LiYCuAl (F-43m), (331) surface by DFT (r2SCAN) → surface energy 1.2 J/m2